Formula & Space group & Functional & Result \\
\hline
AgCsF₆Pt & P312, no. 149 & DD-PBE0 & calculated smallest direct gap 7.189 eV \\
Al₅AsP₄ & I-4m2, no. 119 & PET-OMAD-S (machine-learned potential) & elastic constant C44 53.84 GPa; Poisson's ratio (Hill average) 0.279; Vickers hardness (empirical estimate) 6.227 GPa; longitudinal speed of sound in a polycrystal 7.129 km/s; transverse speed of sound in a polycrystal 3.946 km/s; elastic Debye temperature 475.0 K \\
O₈Ru₃W & Immm, no. 71 & PBEsol & volume 11 Å³ per atom \\
CGe₂LaW₂ & P4/mmm, no. 123 & PBEsol & density of states within about 0.4 eV of the Fermi level 0.465 states/eV per atom; highest zone-centre vibration of the computed cell 736.5 cm⁻¹ \\